[r²SCAN+rVV10] Fm-3m Au (111)/I-42d CuAlSe₂ (103) (remark: this method failed a lab check: work of separation): ideal work of separation = 1.03 J/m^2
[r2SCAN] Y in Cu at 450 K: Gibbs free energy of grain boundary segregation = -1.48 eV, solute segregation energy at the strongest trapping site = -1.65 eV, volume change per solute atom = 16.6 Å³
[r²SCAN+rVV10] Fm-3m Al (111)/P4₂/mnm TiO₂ (100) (remark: this method failed a lab check: work of separation): ideal work of separation = 1.15 J/m^2
[r²SCAN+rVV10] Pmmn RuB₂ (001)/Pmn2₁ Cu₃AsS₄ (010): shortest distance across the interface = 1.91 Å, interface dipole potential step ΔV = -1.64 eV
[r²SCAN+rVV10] P6₃/mmc Mg (0001)/C2/m Lu₂Si₂O₇ (110), coincidence cell 2 (remark: this method failed a lab check: work of separation): ideal work of separation = 0.722 J/m^2
[r²SCAN+rVV10 with HSE06 band edges] P3₁21 GeO₂ (10-11)/Fm-3m CdO (100): valence band offset ΔE_v (positive if lower in CdO) = -1.90 eV, conduction band offset ΔE_c (positive if lower in CdO) = 2.65 eV
[r²SCAN+rVV10 with HSE06 band edges] I-42d AgInS2(101) on R3m InSe(0001): valence band offset ΔE_v (positive if lower in InSe) = -0.370 eV, conduction band offset ΔE_c (positive if lower in InSe) = -0.0404 eV
[r²SCAN+rVV10] Fm-3m SnTe (110)/I4/mmm Sr₂ZnN₂ (001), coincidence cell 2: ideal work of separation = 0.754 J/m^2, shortest distance across the interface = 2.05 Å, interface dipole potential step ΔV = 2.42 eV
[r²SCAN+rVV10] Cmcm ZrSi₂ (001)/Cmc2₁ Al₄CO₄ (010) (remark: this method failed a lab check: work of separation): ideal work of separation = 0.980 J/m^2
[r²SCAN+rVV10 with HSE06 band edges] Fddd Ag₂SeO₄ (001)/P6₃/mmc MoTe₂ (0001): valence band offset ΔE_v (positive if lower in MoTe₂) = -0.856 eV, conduction band offset ΔE_c (positive if lower in MoTe₂) = -0.0303 eV
[r²SCAN+rVV10] P-3m1 MgO₂H₂ (0001)/P3₂21 SiO₂ (10-10): shortest distance across the interface = 1.44 Å
[r2SCAN] barium copper sulfide BaCu₂S₂ (I4₁/amd): G = 12 GPa, Young's modulus = 34 GPa
[r2SCAN] Zr₅Si₃/InGaP₂ (110) contact: interfacial energy = -0.00588 J/m^2
[r²SCAN+rVV10 with HSE06 band edges] P6₃/mmc Na₃Sb (0001)/P6₃/mmc MoSe₂ (0001): valence band offset ΔE_v (positive if lower in MoSe₂) = 1.14 eV, conduction band offset ΔE_c (positive if lower in MoSe₂) = 0.629 eV
[r²SCAN+rVV10] Fm-3m Yb (111)/Fm-3m Rb₂Se (111) (remark: this method failed a lab check: work of separation): ideal work of separation = 0.295 J/m^2
[r²SCAN+rVV10 with HSE06 band edges] Pmc2₁ ScAlN₂ (010) [wurtzite (10-10)]/P4₂/nmc ZrO₂ (001): valence band offset ΔE_v (positive if lower in ZrO₂) = 2.39 eV, conduction band offset ΔE_c (positive if lower in ZrO₂) = 0.904 eV